DFT results

| Formula | System | Method | Remark | Result |
|---|---|---|---|---|
| alpha-quartz SiO₂ | platinum substituting for silicon (Pt_Si), charge +1, spin 1/2, about C2 symmetry, nucleus: Si with 4 O at 1.59 to 1.68 Å, 3.13 Å from the atom with the most spin, mean of 2 alike | r2SCAN on HSE06 geometries | the ground state is unsure; the isotropic part lacks core polarization | ²⁹Si isotropic hf coupling (A_xx + A_yy + A_zz)/3 2.12 MHz; A_dip(²⁹Si) (A∥ = A_iso + 2A_dip) -0.29 MHz |
| free-standing (100) slab of monoclinic (P21/c) HfO₂ with 6 cation layers | 2 HCl(ads) per side per cell, cell area 27 Å² | r2SCAN+rVV10 | not checked against measurements; sensitive to the arrangement of H; the k-mesh can miss a band edge | ionization energy averaged over both surfaces 7.95 eV; average electron affinity (EA) of the top and bottom surfaces 3.92 eV; calculated band gap (counting any surface states) 4.03 eV |